Calculated properties

Formula & Space group & Case & Method & Remark & Result \\
\hline
Zr$_2$WSi$_2$ & No. 127 & - & r2SCAN+SOC & - & density of states within about 0.2 eV of the Fermi energy 0.272 states/eV per atom \\
In$_2$GaAs$_3$ & No. 20 & (110) face, 11.3 Å thin film & PBEsol & - & calculated band gap 0.78 eV \\
Ag$_8$PdZnAl$_2$ & No. 99 & dopant pair: middle & r2SCAN & - & d$_{min}$(Pd–Pd) 3.952 Å \\
NiAs-type BaO & P63/mmc & (10-10) surface, 13.0 Å film & BLYP & doubtful: it includes the strain energy of another functional's geometry & γ$_{surf}$ 0.67 J/m2 \\
Zr8N8Te3Se & Imm2 & - & PET-OMAD-S (machine-learned potential) & - & bulk modulus 141 GPa \\
LaLuB$_4$C$_4$ & No. 83 & - & PET-OMat-S (machine-learned potential) & - & E$_f$ -0.46 eV per atom \\
AlB$_2$ & No. 191 & Rh substituting for Al, sublattice concentration 1/18 & PBEsol & - & density of states within about 0.4 eV of the Fermi energy 0.145 states/eV per atom \\
PdNiAu$_2$Sn$_6$ & No. 14 & (010) face, 12.8 Å thin film & PBEsol & - & density of states within about 0.2 eV of the Fermi energy 0.448 states/eV per atom \\
MnAlSi & No. 62 & neutral Al vacancy, 24-atom simulation cell & r2SCAN & doubtful & average outward displacement of the defect's nearest neighbors -0.054 Å; maximum host-atom displacement 0.269 Å \\
MgCu$_2$GeSe$_4$ & No. 121 & (100) face, 11.4 Å thin film & HISS & - & electron affinity χ 5.08 eV \\
Nb6Zn7 & R-3m & In substituting for Zn (6-fold site), 1 in 28 & r2SCAN & - & density of states within about 0.4 eV of the Fermi energy 0.579 states/eV per atom \\
ZrNb$_4$CrC$_6$ & No. 10 & neutral interstitial C, 24-atom simulation cell & HSE06 & not the ground state & density of states within about 0.4 eV of the Fermi energy 0.263 states/eV per atom; spin polarization near the Fermi level 5.48 %; net magnetic moment of the simulation cell (spin only) 4.47 μ_B; maximum local spin moment 2.200 μ_B \\